Formula  Symmetry  Case  Theory  Result
RbAuO  I4/mmm  -  HSE06 hybrid DFT  computed bandgap 2.7 eV
Ba7B16O31  P1  -  r2SCAN meta-GGA  enthalpy of formation -2.8 eV/atom
Th2O3Te  P4/nmm  -  r2SCAN meta-GGA  volume per atom 20 A^3/atom
ThCuPO  P4/nmm  -  r2SCAN meta-GGA  formation energy ΔEcp relative to the most competing phases -47 meV per atom; N(EF) 0.03 per eV per atom
K2ZnTe2  Ibam  -  r2SCAN meta-GGA  D_calc 3.71 g/cm3; formation energy ΔEcp relative to the most competing phases -51 meV per atom; cohesive energy of the solid 2.59 eV/atom
K3CdAsTe  Pmc21  -  HSE06 with spin-orbit coupling  overall single-axis fraction of the CBM spin texture (HSE06) 98 %; ΔE_valley (VBM, HSE06) 0.000 meV; difference between the minimum direct gap and the fundamental gap (HSE06+SOC) 0.00 eV
LiPt2Be  R-3m  -  r2SCAN meta-GGA  volume per atom 13 A^3/atom
hafnium oxydifluoride (HfOF2)  R-3m  -  r2SCAN meta-GGA  D_calc 6.09 g/cm3; formation energy ΔEcp relative to the most competing phases 137 meV per atom; cohesive energy of the solid 6.58 eV/atom
Mo3Re3BeSi2  P-62m  -  r2SCAN meta-GGA  D_calc 12.46 g/cm3; formation energy ΔEcp relative to the most competing phases 88 meV per atom; cohesive energy of the solid 6.09 eV/atom; N(EF) 0.57 per eV per atom
PbAs3  R-3m  -  DFT (PBEsol)  intrinsic coherence length ξ0 4837 nm; λ × mean-squared phonon energy 74 meV²; London magnetic penetration depth of the defect-free crystal 59 nm; electron-phonon-coupling-weighted log-average phonon energy 9.8 meV
Sc(SCN)2Cl  C2/m  -  r2SCAN+D4  static k value 9
LiRaCl3  Pm-3m  -  r2SCAN meta-GGA  static k value 18
CsLiZnS2  I-4m2  -  r2SCAN+rVV10  D_calc 3.96 g/cm3; formation energy ΔEcp relative to the most competing phases -46 meV per atom; cohesive energy of the solid 3.40 eV/atom
LiRh4AlGe2  R-3m  -  phonons alone in r2SCAN, at 300 K  r2SCAN electron mean free path at 300 K 23.7 nm
Li3H  R-3m  -  r2SCAN meta-GGA  D_calc 0.65 g/cm3; cohesive energy of the solid 1.95 eV/atom; N(EF) 0.216 per eV per atom
Na2Ge2Se5  Cmcm  -  r2SCAN+rVV10  computed Kane energy parameter of the lowest vertical band-to-band transition 0.43 eV
HfRuP  Pnma  -  r2SCAN meta-GGA  net magnetization 0.0 μB per atom
K2P2S6  Immm  -  r2SCAN+rVV10 with independent particles and HSE06's gap, where absorption reaches 1 per μm  absorption onset (α = 1 μm⁻¹) 2.91 eV
TeSe  P2  -  optB86b-vdW  net magnetization 0.0 μB per atom
TlInI2  Amm2  element: Tl  PBEsol, harmonic  lowest zone-centre optic phonon frequency in PBEsol (negative values denote imaginary modes) 24 cm⁻¹; PBEsol wavenumber of the highest mode at q = 0 with no LO-TO correction 88 cm⁻¹; lowest phonon frequency at cell-doubling q-points (PBEsol, negative if imaginary) 18 cm⁻¹; PBEsol minimum phonon frequency ω_min (negative if imaginary, otherwise set to 0) 0 cm⁻¹; highest phonon frequency calculated with PBEsol 108 cm⁻¹; PBEsol mean phonon frequency ⟨ω⟩ 54 cm⁻¹
ordered Na0.5Li0.5GaTe2  I-4  -  r2SCAN+rVV10  computed direct band gap 2.10 eV
Cs4Zr3Se14  C2/c  -  HSE06 hybrid DFT  computed bandgap 2.3 eV
Ba4Ti3O10  Fmm2  -  r2SCAN meta-GGA  net magnetization 0.0 μB per atom
Hg3GeS2F6  P-3m1  -  HSE06 hybrid DFT  computed bandgap 4.2 eV